First-principles data

Ca₂SSe in P6̄m2, hexagonal was studied in DFT-r2SCAN, where its lowest optical phonon at the zone centre (negative if imaginary) equals 104.3 cm⁻¹.
Within DFT-PBE, La3AgSiS7 in P63 is found to have a calculated smallest direct gap of 2.100 eV.
Within MACE-MPA-0 (machine-learned potential), CdAl in Fd3̄m, cubic (remark: without LO-TO splitting) is found to have a top optical phonon of 148 cm⁻¹.
Within GLLB-SC, CsKH₂F₄ in I422, tetragonal ((001)-plane biaxial strain: +2.4%) is found to have a calculated band gap of 12.16 eV.
A sheet of HfZrSe4 (on the lattice of HfZrS4) was studied in DFT-PBEsol, where its mean distance to the nearest neighbour equals 2.639 Å, its height between the outermost atoms equals 3.258 Å and its mean distance from the Se site to its 3 nearest neighbours equals 2.645 Å.
SnCuPF in P4/mmm, tetragonal (strained +1.5% in shear between [001] and [100]) was studied in DFT-PBE, where its density of states within about 0.2 eV of the Fermi level equals 0.150 states/eV per atom, its mean Fermi velocity equals 11.79 10⁵ m/s, its energy relative to the unstrained cell equals 0.261 meV/atom and its shear stress equals 0.310 GPa.
Within DFT-PBE, an isolated sheet of ZrSSe (+2% equibiaxial in-plane strain) (remark: doubtful) is found to have an electron affinity of 5.15 eV.
copper zinc tin sulfide in I4̄, tetragonal (strained +1.5% in shear between [001] and [110]) was studied in DFT-PBEsol, where its mean distance to the nearest neighbour equals 2.305 Å, its shortest distance from Cu to its first shell of neighbours equals 2.279 Å and its longest distance from Cu to its first shell of neighbours equals 2.283 Å.